crystal	space group	case	method	remark	mean electron mass [electron masses]	measured
Ga2B6N5P3	P3m1, trigonal	-	DFT (PBEsol)	doubtful: the gap is so narrow that the bands may be inverted	0.40	-
monoclinic benzene (C6H6)	P21/c	-	MVS	-	1.58	-
Mg2PbCl6	P-31m, trigonal	+3% (0001) biaxial strain, out-of-plane dimension fixed	TM	doubtful	0.80	-
Ga2TeSe4	I4/m, tetragonal	-	DFT (r2SCAN)	-	0.26	-
carbon dioxide-III	Cmce, orthorhombic	under 6 GPa pressure	TASK	-	1.29	-
MgBeZn4S6	Cm, monoclinic	+1% [100] uniaxial strain	hybrid DFT (HSE06)	-	0.24	-
Tl2NiCl5	I4mm, tetragonal	-	DFT (PBEsol)	doubtful	1.33	-
PbZn5S5Se	P3m1, trigonal	using the HgZn5S5Se cell parameters	DFT (PBEsol)	-	0.94	-
Pb2Mg2SSe3	P4mm, tetragonal	under 1.5 GPa pressure	GLLB-SC	-	0.38	-
Mg2YTaO6	R3	-	DFT (PBEsol)	-	1.73	-
C6H14N2	P2_1/c, monoclinic	-	r²SCAN+D3(BJ)	-	1.20	-
YLuAl2O6	P-3m1, trigonal	-1% [1-100] uniaxial strain	DFT (PBEsol)	-	0.38	-
C24H20Si	P-421c	-	rVV10	-	1.71	-
Na2Ga2SeTe3	Fmm2, orthorhombic	+2.4% (010) biaxial strain, out-of-plane dimension fixed	DFT (LDA)	-	0.24	-
SrMnSO6	P312	-	hybrid DFT (HSE06)	-	1.23	-
HgN6	P2_1/c, monoclinic	-	r²SCAN+D3(BJ)	doubtful	6.16	-
silicon(IV) oxide	P2_1, monoclinic	+3% shear deformation between [100] and [010]	DFT (PBEsol)	-	0.55	SiO2 (amorphous): electron mass 0.5 m_e (film, tunnelling effective mass, thermally grown thin oxide, Fowler-Nordheim tunnelling)
C30H20	P-1, triclinic	under 1 GPa pressure	DFT (LDA)	doubtful	3.00	-
CaSO	Imm2, orthorhombic	-	AM05	-	0.49	-
Ga5AlP2As4	Pmm2, orthorhombic	+1.8% shear deformation between [010] and [001]	DFT (PBEsol)	-	0.07	-
half-Heusler HfPtPb	F-43m	-	DFT (PBEsol)	-	0.71	-
SnGeO4	Cmmm, orthorhombic	under biaxial strain of -1.2% in the (100) plane	DFT (PBEsol)	-	0.20	-
Mg2Al2Se5	P-3m1, trigonal	under 3 GPa pressure	r²SCAN+D3(BJ)	-	0.39	-
CsSr2BiO5	Immm, orthorhombic	-	hybrid DFT (HSE06)	-	0.52	-
In6Te2Se3S	P3m1	-	HSE06+D3(BJ)	-	0.12	-
CuAu-ordered InAlAs2	P-4m2, tetragonal	under 2 GPa pressure	DFT (PBEsol)	-	0.07	-
CdHfSi2O7	C2, monoclinic	-	v2-sregTM	-	0.48	-
KSrSiO3F	P-6m2	-	DFT (PBEsol)	-	0.57	-
BaCu2O2	I41/amd	-	DFT (r2SCAN)	doubtful	0.37	-
fergusonite lutetium orthotantalate	C2/c, monoclinic	+2% (100) biaxial strain, out-of-plane dimension fixed	DFT (PBEsol)	doubtful	1.44	-
KSbTe2	R3m, rhombohedral	-	rMGGAC	-	0.21	-
GaSnO3	P-31m, trigonal	-	DFT (r2SCAN)	-	0.25	-